First-principles data

the reaction HCHO* → HCO* + H* on Rh(111) precovered with 1.3 hfac per nm², 1.57 nm² cell, hfac: hexafluoroacetylacetonate by rev-vdW-DF2 → transition-state C–H bond length for the bond being broken 1.43 angstrom, modulus of the imaginary harmonic frequency of the transition structure on a rigid slab 505 cm^-1, net Bader charge of the adsorbate at the transition state -0.32 e, zero-point vibrational energy correction to the forward reaction barrier -0.15 eV
the reaction HCOOH* → COOH* + H* on Ru(10-15) precovered with 1.2 dmpd per nm², 1.69 nm² cell, dmpd: 2,4-dimethylpentadienyl by rev-vdW-DF2 → transition-state C–H bond length for the bond being broken 1.19 angstrom, modulus of the imaginary harmonic frequency of the transition structure on a rigid slab 219 cm^-1, net Bader charge of the adsorbate at the transition state -0.49 e, zero-point vibrational energy correction to the forward reaction barrier -0.08 eV
surface reaction CH3C(CH2)CH3* → CH3C(CH2)CH2* + H* over η2-CuAl(001) (Al/Cu termination, b < c < a setting) by rev-vdW-DF2 → transition-state C–H bond length for the bond being broken 1.64 angstrom, modulus of the imaginary harmonic frequency of the transition structure on a rigid slab 753 cm^-1, net Bader charge of the adsorbate at the transition state -0.95 e, zero-point vibrational energy correction to the forward reaction barrier -0.17 eV
the reaction cyclo[CH(CH2CH3)CH2CH2CH2CH2]* → cyclo[C(CH2CH3)CH2CH2CH2CH2]* + H* on Al/Ru-terminated RuAl(110) by rev-vdW-DF2 → transition-state C–H bond length for the bond being broken 1.63 angstrom, modulus of the imaginary harmonic frequency of the transition structure on a rigid slab 889 cm^-1, net Bader charge of the adsorbate at the transition state -0.23 e, zero-point vibrational energy correction to the forward reaction barrier -0.15 eV